First-principles data

Sn2Ni3 (No. 166), (10-11) slab, 13.2-Å-thick slab; HSE06 (remark: doubtful: it includes the strain energy of another functional's geometry); surface energy: 1.29 J/m2
Zn5SSe3Te (No. 160), (11-20) slab, 8.0-Å-thick slab; r2SCAN; ionization energy: 5.81 eV
FeF2, (001)-oriented film, slab thickness of about 10 Å; HSE12s (remark: not the ground state; doubtful: this k-mesh is coarse for a metal); electron affinity: 2.82 eV
MoWTa2P4 (No. 187), (11-20) slab, 4.9-Å-thick slab; r2SCAN; mean distance to the nearest neighbour: 2.436 Å; distance between the film's outermost nuclei: 3.657 Å; shortest distance between two atoms: 2.303 Å
Pt2FeTi (No. 123), neutral vacant Fe site, simulation box of 32 atoms; r2SCAN (remark: doubtful); mean outward shift of the defect site's first shell of neighbours: -0.021 Å; largest shift of a host atom: 0.075 Å
NiSn2 (Pnma), (100) surface, 10.1 Å film; HSE06; density of states within about 0.2 eV of the Fermi level: 0.488 states/eV per atom
HfLaAs2 (No. 166); r2SCAN; theoretical band gap: 0.00 eV
Co3Te4 (No. 166); rVV10; density of states within about 0.4 eV of the Fermi level: 0.899 states/eV per atom; spin polarisation near the Fermi level: -23.67 %; largest spin moment on one atom: 0.667 μB